DFT results

DFT-HSE06 predicts that the (11-20) surface plane of ZnNbF6 [R-3, No. 148] (10.5 Å thick) has a theoretical band gap of 0.3 eV.
DFT-PBEsol predicts that the (010) surface plane of PdAu2Sn2Sb2 [C2/m, No. 12] (10.6 Å thick) has a theoretical band gap of 0.0 eV.